{"formula": "BrI3Mg4Se2", "sg": "Cm, No. 8", "xc": "r2SCAN+D3(BJ)", "mean interatomic distance between iodine and its 3 nearest neighbouring atoms [Å]": 2.873, "mean interatomic distance between bromine and its 3 nearest neighbouring atoms [Å]": 2.692}